Simulation summary

| Compound | Functional | Remark | VBO (film relative to the substrate) [eV] | CBO (film relative to the substrate) [eV] |
|---|---|---|---|---|
| cubic cadmium selenide (111)A/trigonal CaZn2As2(0001) stack | r2SCAN+rVV10 with HSE06 band edges | - | -1.16 | -0.987 |
| monoclinic HgCdO2(100)/zircon-type yttrium orthovanadate (100) stack | r2SCAN+rVV10 with HSE06 band edges | - | 1.26 | -1.34 |
| orthorhombic antimony trisulfide (101)/orthorhombic barium titanate (100) stack, fit 2 | r2SCAN+rVV10 with HSE06 band edges | - | 2.29 | 0.563 |
| cubic tin telluride (110)/titanium dioxide (110) (P4_2/mnm) stack, fit 2 | r2SCAN+rVV10 with HSE06 band edges | - | 3.34 | 0.222 |
| P42/mnm TiO2(110) on R-3m NaN3(01-12) | r2SCAN+rVV10 with HSE06 band edges | - | -0.522 | -2.38 |
| cubic cadmium selenide (110)/orthorhombic gadolinium aluminate (100) stack, fit 2 | r2SCAN+rVV10 with HSE06 band edges | 4f levels left out | 2.18 | -3.27 |
| tetragonal Si3Ge(112) [diamond structure (110)]/orthorhombic calcium zirconate (100) stack | r2SCAN+rVV10 with HSE06 band edges | - | 3.91 | -0.896 |
| orthorhombic As2SO6(001)/tetragonal tin dioxide (101) stack | r2SCAN+rVV10 with HSE06 band edges | - | 1.02 | 3.89 |
| cubic K2Pt(110)/tetragonal copper gallium sulfide (110) stack | r2SCAN+rVV10 with HSE06 band edges | - | 0.000760 | -0.358 |
| tetragonal Ba2ZrO4(001)/cubic lead sulfide (100) stack | r2SCAN+rVV10 with HSE06 band edges | - | -2.62 | 1.55 |
| I-4 BAsO4(100) on Fd-3m Ge(110) | r2SCAN+rVV10 with HSE06 band edges | - | -5.48 | 0.591 |
| C2/m AlWO4(20-1) on I-42d CuGaSe2(101) | r2SCAN+rVV10 with HSE06 band edges | - | -1.40 | -0.435 |
| P-3m1 CaCd2Sb2(0001) on P4mm BaTiO3(100) | r2SCAN+rVV10 with HSE06 band edges | - | 3.49 | 0.782 |
| tetragonal hafnium oxide (001)/cubic calcium telluride (100) stack | r2SCAN+rVV10 with HSE06 band edges | - | -3.97 | 0.307 |
| cubic magnesium germanide (110)/monoclinic SrBi2O4(100) stack | r2SCAN+rVV10 with HSE06 band edges | - | 3.83 | 0.717 |
| rhombohedral RbTmS2(10-14)/cubic barium stannate (110) stack | r2SCAN+rVV10 with HSE06 band edges | 4f levels left out | 2.29 | 2.89 |
| F-43m GaN(110) on Fd-3m Ge(110) | r2SCAN+rVV10 with HSE06 band edges | - | -2.43 | -0.0988 |
| monoclinic V2Se9(110)/cubic cobalt aluminate (100) stack | r2SCAN+rVV10 with HSE06 band edges | - | 2.12 | -1.43 |
| tetragonal cadmium diarsenide (100)/trigonal lanthanum oxide (01-11) stack | r2SCAN+rVV10 with HSE06 band edges | - | 2.69 | -1.67 |
| R-3m Bi2Te3(0001) on P41212 TeO2(110) | r2SCAN+rVV10 with HSE06 band edges | - | 0.552 | -3.31 |
| C2/m AlWO4(20-1) on I-42d AgInS2(101) | r2SCAN+rVV10 with HSE06 band edges | - | -1.64 | -0.766 |
| foordite tin niobate (100)/tetragonal zinc fluoride (101) stack | r2SCAN+rVV10 with HSE06 band edges | - | 3.46 | -0.216 |
| tetragonal barium tungstate (001)/monoclinic bismuth diselenide (100) stack | r2SCAN+rVV10 with HSE06 band edges | - | -2.89 | 2.38 |
| hexagonal zinc oxide (10-10)/tetragonal rubidium tetrafluoroaluminate (100) stack | r2SCAN+rVV10 with HSE06 band edges | - | 2.41 | -4.73 |